Calculated properties

crystal & system & method & transition-state interatomic distance of the N–Ga bond made in the reaction [Å] & transition-state interatomic distance of the H–Ga bond made in the reaction [Å] & d(N–H) at the TS (bond cleaved) [Å] & lower bound on ν$_{imag}$ at the transition state [cm-1] \\
\hline
clean (2×2)-reconstructed GaN(0001) with gallium adatoms & reaction N2H4(g) → N2H3* + H* (dissociative adsorption; N2H3 goes to the Ga rest atom and H to the Ga adatom) at an adatom and the nearest rest atom (bare Ga and bare Ga), 1.05 nm² cell & r2SCAN+rVV10 & 1.93 & 1.94 & 1.64 & 1032 \\